Relaxed structures from a DFT study of S substituting for Ti at the coincidence interface of C54 TiSi2(001) with N-terminated TiN(111)

They can include metastable forms and reference structures, such as a clean host or a free molecule. Learned potentials proposed many of the starting structures, and made any amorphous part.

A slab (N76SSi80Ti96), relaxed in r2SCAN with the first 59 atoms held:
253
Lattice="11.873 4.1324 0 2.3153 12.3972 0 0 0 33.91" pbc="T T F"
Ti 6.746 12.921 12.448
Ti 1.578 0.713 12.522
Ti 6.043 2.951 12.542
Ti 7.681 5.336 12.515
Ti 4.798 5.538 12.549
Ti 12.162 7.48 12.549
Ti 9.275 7.725 12.517
Ti 6.421 7.929 12.505
Ti 3.5 8.15 12.505
Ti 7.993 10.312 12.549
Ti 5.175 10.5 12.481
Ti 3.167 3.127 12.57
Ti 10.599 5.1 12.567
Ti 1.856 5.755 12.616
Ti 10.864 10.109 12.579
Ti 2.295 10.737 12.608
Ti 12.488 12.507 12.615
Ti 9.603 12.75 12.583
Ti 11.27 15.127 12.567
N 4.554 2.164 13.589
N 1.678 2.338 13.645
N 10.671 6.753 13.614
N 7.794 7.007 13.595
N 2.052 7.411 13.627
N 6.182 4.607 13.705
N 6.521 9.55 13.667
N 10.901 11.841 13.749
N 5.36 12.186 13.702
N 9.073 4.479 13.825
N 9.327 9.389 13.814
N 3.772 9.729 13.78
N 8.017 12.063 13.768
N 2.46 12.357 13.805
N 9.78 14.42 13.758
N 12.162 9.112 13.855
N 12.675 14.261 13.866
N 3.288 4.793 14.218
N 4.884 7.175 14.187
Si 6.691 12.444 15.05
Si 4.202 8.616 15.145
Ti 4.228 11.303 15.128
Ti 9.151 11.1 15.164
Ti 4.386 2.995 15.349
Si 9.044 5.598 15.298
Si 4.327 5.831 15.348
Ti 6.818 7.095 15.321
Ti 11.35 15.359 15.311
Si 1.913 1.937 15.376
Si 6.701 4.378 15.406
Ti 11.506 7.205 15.37
Si 9.211 8.439 15.38
Si 6.61 9.917 15.395
Si 11.436 12.152 15.444
Si 13.279 13.705 15.445
Si 9.079 14.273 15.39
Si 11.72 4.642 15.452
Ti 1.909 7.104 15.523
Si 11.635 9.757 15.483
Si 2.072 4.324 15.581
N 0.057 0.026 6.519
N 4.558 2.206 6.512
N 1.672 2.425 6.52
N 9.057 4.37 6.523
N 6.173 4.59 6.523
N 3.288 4.813 6.53
N 10.67 6.77 6.522
N 7.788 6.981 6.512
N 4.9 7.196 6.518
N 2.019 7.417 6.542
N 12.283 9.168 6.538
N 9.409 9.379 6.518
N 6.522 9.592 6.503
N 3.632 9.807 6.517
N 11.026 11.769 6.539
N 8.145 11.99 6.509
N 5.254 12.208 6.5
N 12.634 14.158 6.536
N 9.763 14.379 6.526
Ti 3.053 1.476 7.331
Ti 12.047 5.822 7.35
Ti 9.166 6.039 7.343
Ti 6.284 6.261 7.342
Ti 7.902 8.651 7.332
Ti 5.017 8.867 7.332
Ti 9.516 11.044 7.348
Ti 6.636 11.263 7.318
Ti 3.754 11.476 7.332
Ti 8.251 13.658 7.337
Ti 7.55 3.651 7.351
Ti 4.666 3.869 7.351
Ti 1.787 4.086 7.361
Ti 3.4 6.478 7.363
Ti 10.783 8.431 7.354
Ti 2.137 9.083 7.37
Ti 12.395 10.826 7.383
Ti 11.133 13.433 7.368
Ti 12.748 15.825 7.355
N 1.56 0.751 8.874
N 6.064 2.924 8.876
N 3.171 3.152 8.881
N 10.56 5.099 8.886
N 7.687 5.311 8.879
N 4.786 5.532 8.894
N 1.904 5.752 8.906
N 12.167 7.501 8.886
N 9.288 7.712 8.881
N 6.401 7.917 8.867
N 3.519 8.138 8.885
N 10.9 10.106 8.911
N 8.028 10.32 8.868
N 5.136 10.539 8.857
N 2.256 10.748 8.889
N 12.513 12.495 8.912
N 9.646 12.714 8.892
N 6.759 12.938 8.865
N 11.266 15.103 8.9
Ti 4.561 2.233 10.019
Ti 1.671 2.424 10.043
Ti 9.066 4.371 10.034
Ti 10.677 6.762 10.037
Ti 7.778 6.968 10.023
Ti 4.897 7.192 10.023
Ti 9.406 9.376 10.03
Ti 6.518 9.589 10.017
Ti 3.638 9.8 10.036
Ti 8.145 11.987 10.008
Ti 5.249 12.2 9.986
Ti 9.764 14.391 10.037
Ti 6.174 4.596 10.071
Ti 3.294 4.815 10.069
Ti 2.022 7.401 10.095
Ti 12.289 9.165 10.065
Ti 11.026 11.773 10.091
Ti 2.378 12.409 10.06
Ti 12.65 14.153 10.068
N 6.644 11.252 11.228
N 3.059 1.486 11.259
N 7.57 3.651 11.299
N 4.665 3.881 11.309
N 1.793 4.089 11.32
N 12.067 5.813 11.29
N 9.186 6.041 11.294
N 6.273 6.252 11.291
N 3.397 6.466 11.327
N 10.784 8.45 11.298
N 7.893 8.651 11.267
N 5.026 8.847 11.256
N 2.135 9.081 11.327
N 9.499 11.059 11.322
N 3.772 11.46 11.295
N 11.13 13.45 11.332
N 8.259 13.67 11.264
N 12.772 15.82 11.327
N 12.388 10.828 11.353
Ti 3.104 9.151 17.366
Ti 7.899 9.165 17.443
Si 3.075 11.866 17.449
Si 7.86 11.901 17.429
Ti 5.548 13.332 17.412
Ti 10.285 5.033 17.458
Ti 5.527 5.073 17.507
Si 3.233 6.416 17.528
Si 5.505 7.809 17.481
Si 10.282 10.544 17.521
Si 5.532 10.672 17.478
Ti 10.239 13.298 17.463
Si 12.651 14.769 17.515
Si 0.861 2.333 17.6
Si 5.587 2.341 17.596
Si 3.191 3.643 17.586
Si 7.85 3.644 17.565
Si 7.985 6.441 17.558
Si 10.26 7.738 17.556
Ti 12.714 9.177 17.651
Si 12.58 11.859 17.688
Ti 0.842 0.847 19.639
Si 10.186 3.654 19.645
Ti 3.181 5.057 19.648
Si 10.343 6.413 19.637
Si 3.165 7.781 19.6
Si 7.869 7.78 19.622
Ti 5.532 9.19 19.6
Ti 10.287 9.17 19.631
Si 3.203 10.57 19.552
Si 7.91 10.591 19.627
Si 3.222 2.274 19.721
Si 0.831 3.58 19.706
Si 5.47 3.64 19.72
Ti 7.901 5.048 19.735
Si 5.539 6.503 19.678
Si 5.482 11.906 19.652
Si 10.227 11.895 19.66
Ti 7.865 13.291 19.665
Ti 12.607 13.36 19.67
Si 10.237 14.725 19.702
Si 12.747 10.613 19.762
Si 2.174 8.717 21.612
Si 11.401 5.473 21.672
Ti 9.084 7.087 21.748
Si 11.59 8.649 21.653
Si 9.063 9.812 21.745
Si 4.335 9.964 21.69
Ti 13.774 15.359 21.741
Si 4.338 4.621 21.848
Si 2.011 5.52 21.836
Si 6.632 5.792 21.845
Si 6.79 8.523 21.772
Si 9.064 12.585 21.808
Si 6.556 13.751 21.816
Ti 1.973 2.911 21.916
Ti 6.681 2.989 21.945
Si 9.136 4.369 21.915
Ti 4.318 7.229 21.95
Ti 6.705 11.172 21.921
Ti 11.498 11.244 21.878
Si 4.293 12.486 21.915
Si 11.374 14.026 21.881
Si 11.397 7.068 23.333
Si 1.82 7.295 23.406
Si 4.255 2.991 23.495
Si 5.113 9.236 23.826
Si 6.827 4.645 23.92
Si 9.254 8.487 23.853
Si 1.974 9.928 23.887
Ti 9.47 11.105 23.901
Si 2.916 12.216 23.947
Si 9.261 13.695 23.907
Si 9.059 5.819 23.988
Ti 6.79 7.235 24.04
Si 11.736 9.626 23.999
Si 11.585 12.76 24.019
Ti 5.403 13.141 24.178
Ti 11.341 15.411 24.186
Ti 2.87 5.188 24.306
Si 7.325 9.889 24.369
Si 1.715 2.982 24.51
Ti 3.416 7.833 25.259
Ti 5.846 2.948 25.432
Si 5.221 5.61 25.518
Si 3.679 10.397 25.513
Si 7.683 12.748 25.546
Si 0.983 1.225 25.835
Ti 11.154 7.632 25.756
Si 8.508 7.683 25.966
Ti 10.266 12.642 26.136
Ti 7.864 5.218 26.178
Si 10.831 10.117 26.249
Ti 12.821 13.956 26.168
Si 12.801 11.5 26.256
S 9.843 3.791 26.469
Si 8.43 10.651 26.454
Si 10.304 15.034 26.829
Si 9.7 6.482 27.537
